First-principles data

| compound | symmetry | theory | formation energy referenced to the I4/m phases of CaPb₄Te₅ and CaPb₄Se₅ [meV atom⁻¹] |
|---|---|---|---|
| CaPb₄TeSe₄ | I4/m, No. 87 | GFN1-xTB (tight binding) | -9.150 |
| CaPb₄Te₄Se | I4/m, No. 87 | HSE | 9.925 |